| formula | space group | system | functional | result |
|---|---|---|---|---|
| CMoNNb | #156 | - | DFT (PBE) | electronic DOS in a window of about ±0.4 eV centered on the Fermi energy 0.367 states/eV per atom |
| CrNiSe2 | #164 | - | r2SCAN meta-GGA | electronic DOS in a window of about ±0.4 eV centered on the Fermi energy 0.332 states/eV per atom; spin polarization near EF 87.28 %; maximum atom-resolved spin moment 3.001 μ_B |
| CaMgNi4 | F-43m | In substituting for Mg, 1 in 4 | DFT (PBE) | electronic DOS in a window of about ±0.4 eV centered on the Fermi energy 0.899 states/eV per atom |
| fluorite-type CoSi2 | - | Pt on the Co site (Pt_{Co}), 1 in 8 | DFT (PBE) | electronic DOS in a window of about ±0.4 eV centered on the Fermi energy 0.321 states/eV per atom |
| Ge3Si2Sn5 | #8 | Al on the Ge site (Al_{Ge}) (next to 2 Si and 2 Sn), 16.7% Al | DFT (PBE) | electronic DOS in a window of about ±0.4 eV centered on the Fermi energy 0.163 states/eV per atom |
| HfRu | #65 | Ag on the Ru site (Ag_{Ru}), under -2% of biaxial strain in the (110) plane, 1 in 16 | DFT (PBEsol) | electronic DOS in a window of about ±0.4 eV centered on the Fermi energy 0.357 states/eV per atom |
| NbS2Se2W | #156 | - | DFT (PBE) | electronic DOS in a window of about ±0.4 eV centered on the Fermi energy 0.385 states/eV per atom |
| TaMo2SnSe8 | P-6m2 | - | DFT (PBE) | electronic DOS in a window of about ±0.4 eV centered on the Fermi energy 0.369 states/eV per atom |
| Co2NiSi6 | #12 | Pt on the Ni site (Pt_{Ni}), 1 in 4 | DFT (PBEsol) | electronic DOS in a window of about ±0.4 eV centered on the Fermi energy 0.251 states/eV per atom |
| AgAl6 | #12 | neutral vacant Al site (Va_{Al}) (next to 3 Ag and 9 Al), 28-atom cell | AM05 | electronic DOS in a window of about ±0.4 eV centered on the Fermi energy 0.423 states/eV per atom |
| NiPtSi | #189 | - | DFT-LDA | electronic DOS in a window of about ±0.4 eV centered on the Fermi energy 0.266 states/eV per atom |
| Co5Cu2Ni | #10 | - | DFT (PBE) | electronic DOS in a window of about ±0.4 eV centered on the Fermi energy 1.024 states/eV per atom; spin polarization near EF -64.41 %; maximum atom-resolved spin moment 1.617 μ_B |